Within vdW-DF2, a neutral N vacancy in Sc4Ga2CN (space group P-3m1) (32-atom cell) is found to have an electronic DOS in a window of about ±0.4 eV centered on the Fermi energy of 0.566 states/eV per atom.

Within DFT-HSE06, Ge_Al (next to 6 Ag, 7 Al and 1 Y) in YAg₅Al₇ (space group #5) (1 in 14) is found to have an electronic DOS in a window of about ±0.4 eV centered on the Fermi energy of 0.215 states/eV per atom.

Teᵢ[0] in La₈PtAs₃Te₄ (space group #166) (32-atom cell) was studied in DFT-HSE06, where its electronic DOS in a window of about ±0.4 eV centered on the Fermi energy equals 0.418 states/eV per atom.

In_Al (8-fold site) in RuRh₂Al₃ (space group #123) (1 in 12) was studied in AM05, where its electronic DOS in a window of about ±0.4 eV centered on the Fermi energy equals 0.329 states/eV per atom.